- TiMo2NiGe8 in Pm: DFT (PBE) Mo–neighbour distance averaged over the 9 closest atoms 2.681 Å